Calculated properties

| Compound | System | Theory | Remark | r(Ru–H) for the bond formed, product structure [angstrom] |
|---|---|---|---|---|
| TiN(111), with a full layer of O in the places of the next N, and H on one O in three, carrying the product of O-H* + RuO4 → O* and (RuO4·H)* | reaction RuO3(OH)* + H2 → RuHO3* + H2O, lateral cell area: 0.93 nm² | r2SCAN+rVV10 | the reference surface relaxed to a lower form | 1.55 |
| hydroxylated monoclinic ZrO2(-111), with 4.5 bridging OH per nm², carrying the product of O-H* + Ru(EtCp)2 → O-Ru(EtCp)* + EtCpH | reaction Ru(EtCp)* + H2 → RuH* + EtCpH, lateral cell area: 1.33 nm² | r2SCAN+rVV10 | the precursor's own reaction is doubtful | 1.55 |
| AlN(0001), with NH2 on three in four of the top Al atoms and NH3 on the rest, carrying the product of N-H* + Ru(EtCp)2 → N-Ru(EtCp)* + EtCpH | reaction Ru(EtCp)* + H2 → RuH* + EtCpH, lateral cell area: 1.00 nm² | r2SCAN+rVV10 | a structure isn't fully relaxed; the polar slab has an unscreened field; the precursor's own reaction is doubtful; the reference surface relaxed to a lower form | 1.64 |
| a-Al2O3 (7.2 OH/nm²) after the reaction O-H* + Ru(tmm)(CO)3 → O-Ru(CO)3(tmm·H)* | reaction Ru(CO)3(tmm·H)* + H2 → Ru(CO)2(tmm·H)(H2)* + CO, lateral cell area: 1.11 nm² | r2SCAN+rVV10 | one patch of a glass that a learned potential made; the precursor's own reaction is doubtful; the slab has a lower form | 1.78 |